First-principles data

Compound & Theory & Remark & Result \\
\hline
the reaction cyclo[C(CH2CH3)(SiH)CHCHCHCH]* → (EtCp)* + SiH* on Ni-terminated δ-Ni2Si(100) (axes b < a < c) & rev-vdW-DF2 & this method missed its lab check & activation barrier from the adsorbed reactant 0.69 eV \\
the reaction Si2H6* → 2 SiH3* on Co/Si-terminated CoSi(100) & r2SCAN+rVV10//rev-vdW-DF2 & the same calculation in rev-vdW-DF2 missed its lab check; it probably has a faster way to split; the slab's lower magnetic state isn't used & activation barrier from the adsorbed reactant 0.61 eV; energy of the transition state relative to the gas-phase reactant -2.06 eV \\